Simulation summary

Rh_Si defect 3.0 Å beneath the Co/Si-terminated (100) surface of CoSi by RPBE on rescaled rev-vdW-DF2 geometries (remark: the same calculation in rev-vdW-DF2 missed its lab check on pure metals) -> segregation energy (from the like site 4.4 Å deep, negative if this site is favored) -0.07 eV